Calculated properties

| compound | symmetry | system | functional | remark | magnetic moment [μB per atom] | measured |
|---|---|---|---|---|---|---|
| tetragonal Pt4Ni | I4/mmm | - | HISS | doubtful | 0.64 | - |
| rhombohedral NaOsBr6 | R-3m | under 1 GPa | GAM | - | 0.37 | - |
| monoclinic VPtSe3Te | Cm | - | MS-PBEl | - | 0.17 | - |
| tetragonal Ti2Co | I4/mmm | uniaxial [110] strain of +1.2% | r2SCAN-L | - | 0.14 | - |
| Co7AuIn4 | P-6m2 | - | AM05 | - | 0.84 | - |
| D03-ordered Fe3Al | - | under biaxial strain of -1% in the (111) plane | DFT (LDA) | - | 0.78 | unstrained Fe3Al (Fm-3m): saturation moment per atom 1.3 μB |
| cubic W2CrMn | Fm-3m | in the Nb2CrMn lattice | WC | - | 0.00 | - |
| orthorhombic Pb2FeTaO6 | Pmm2 | uniaxial [001] strain of +2%, laterally clamped | DFT (PBEsol) | not the ground state | 0.41 | - |
| tetragonal Sr2VInAl2S8 | P-42m | - | DFT (r2SCAN) | - | 0.14 | - |
| orthorhombic FeNi7B4 | Cmm2 | shear strain of +1.5% between the [001] and [010] directions | DFT (PBEsol) | - | 0.15 | - |
| rhombohedral Nb4W2CoCu | R-3m | - | HISS | - | 0.18 | - |
| tetragonal CeCu2Pb2 | I4/mmm | - | DFT (LDA) | - | 0.17 | - |
| tetragonal Mn5Ga2Al | I4/mmm | - | v2-sregTM | not the ground state | 1.21 | - |
| tetragonal MnFe2Pt9 | P4/mmm | - | AM05 | not the ground state | 1.09 | - |
| tetragonal Sc6Ru4FeCo | P4/mmm | uniaxial [100] strain of +2% | DFT (PBEsol) | - | 0.12 | - |
| orthorhombic IrF4 | Fdd2 | under 7.5 GPa | DFT (r2SCAN) | - | 0.20 | - |